{"formula": "CaK2S4Sn2 (100)", "sg": "C2/m", "case": "19.5 Å thick", "xc": "HSE06", "theoretical band gap Eg [eV]": 1.69}